Calculations on plutonium pentafluoride (PuF₅) (I4/m) with r²SCAN+rVV10 yield a mean Pu on-site force constant of 621 N/m and a mean F on-site force constant of 124 N/m. Calculations on Ni1 Sb3 Zr5 (P6₃/mcm) with r2SCAN yield a mean Zr on-site force constant of 144 N/m, a mean Ni on-site force constant of 77 N/m and a mean Sb on-site force constant of 150 N/m. With r2SCAN, we obtain for Fe1 Zr2 (I4/mcm) a mean Zr on-site force constant of 94 N/m and a mean Fe on-site force constant of 90 N/m. Calculations on Fe2 O5 Zr1 (Cmcm) with r²SCAN+U yield a mean Fe on-site force constant of 246 N/m, a mean Zr on-site force constant of 386 N/m and a mean O on-site force constant of 203 N/m. Calculations on Ba6Ni5O15 (R32) with r²SCAN+U yield a mean Ba on-site force constant of 105 N/m, a mean Ni on-site force constant of 472 N/m and a mean O on-site force constant of 182 N/m. Calculations on Cs3Bi2 (C2/c) with r²SCAN+rVV10 yield a mean Cs on-site force constant of 20 N/m and a mean Bi on-site force constant of 48 N/m. With r2SCAN, we obtain for Rb3(CO3)F (R-3c) a mean Rb on-site force constant of 44 N/m, a mean C on-site force constant of 833 N/m, a mean O on-site force constant of 340 N/m and a mean F on-site force constant of 53 N/m. Calculations on Cd1 Ga1 Sb1 Se1 (R3m) with r²SCAN+rVV10 yield a mean Cd on-site force constant of 82 N/m, a mean Ga on-site force constant of 135 N/m, a mean Sb on-site force constant of 152 N/m and a mean Se on-site force constant of 119 N/m.